Q: What does r²SCAN molecular dynamics give for the recoil ejection of WF from the surface of (110)-oriented tungsten with 7.1 × 10¹⁴ fluorine atoms/cm² added to its bare surface (kick along the outward normal to the group WF as a whole with ligands that it shared with its neighbours, which has 10 W-W, 1 W-F and 1 F-W bonds to the surface and whose W lies 1.55 Å below the highest atom, 0.85 nm² cell at 0 K, one trajectory after a recoil of 11.99 eV)?
A: The m(WF) within the atomic spheres at t = 16.02 fs is 0.00 μ_B, the m(WF) within the atomic spheres at t = 33.33 fs is 0.00 μ_B, the m(WF) within the atomic spheres at t = 51.21 fs is 1.60 μ_B, the m(WF) within the atomic spheres at t = 74.23 fs is 2.67 μ_B, the m(WF) within the atomic spheres at t = 100.27 fs is 3.05 μ_B and the m(WF) within the atomic spheres at t = 134.67 fs is 3.56 μ_B.